Calculated properties

DFT (PBEsol) run on rhodium aluminide (RhAl) (R-3m) finished: bulk modulus = 214 GPa
PET-OMat-S (machine-learned potential) run on AuLa2Sr (P4mm) finished: bulk modulus = 25 GPa
HISS run on Al6WMoTi4 (C2/m) finished: bulk modulus = 146 GPa
DFT (PBEsol) run on GaPt2Sc (P4/mmm) finished: bulk modulus = 170 GPa
PET-OMat-S (machine-learned potential) run on Y2DySi6 (R-3m) finished: bulk modulus = 81 GPa
PET-MAD-S 1.6 (machine-learned potential) run on Au2Te2Se (C2/m) finished: bulk modulus = 75 GPa
PET-OMat-S (machine-learned potential) run on Zn2PtHf3 (P-3m1) finished: bulk modulus = 131 GPa
GAM run on ZnHg2CdTe4 (P-4m2) finished: bulk modulus = 29 GPa